{"compound": "α-cristobalite SiO₂(101) with 4.9 single Si-OH groups per nm²", "system": "reaction O-SiH2I* + H2O + H2O → O-SiH2(OH)* + HI + H2O (co-reactant's ligand exchange; following O-H* + SiH2I2 → O-SiH2I* + HI; the grafted Si is bonded to one O of the surface), lateral cell area of 1.63 nm²", "method": "r²SCAN+rVV10", "remark": "this method missed its lab check on barriers; a higher saddle may lie on the way", "energy barrier measured from an intermediate [eV]": 0.69, "relative energy of the transition state (zero = separated reactants) [eV]": -0.68, "backward barrier from an intermediate [eV]": 0.88, "energetic span of the reaction path, desorption included (largest rise from any state to a later one) [eV]": 1.51}
{"compound": "Si(100)-(2×1), with one H on each dimer atom", "system": "etch step (*Si)2(*SiH)SiF + HF(g) → (*Si)(*SiH)SiF2 + *SiH (HF breaking the Si-Si back bond; biaxially strained by +2%), 1.23 nm² cell", "method": "HSE06-D3(BJ)//r²SCAN+rVV10 with a ωB97M-V cluster correction", "remark": "r2SCAN+rVV10 missed its lab check on barriers", "activation energy from the adsorbed state [eV]": 1.71, "transition state energy E_TS referenced to the free reactants [eV]": 1.36, "reverse activation barrier [eV]": 2.32}